Computed values

InRh2Sm2 (P4/mbm, no. 127), element: H by r2SCAN (remark: 4f levels left out) -> average binding energy of interstitial H 0.51 eV atom⁻¹, relative volume change on filling with hydrogen 6.0 %, number of H atoms inserted per formula unit 2, energy above competing phases after full H insertion 48 meV per atom, ΔV per inserted H atom 3.3 Å3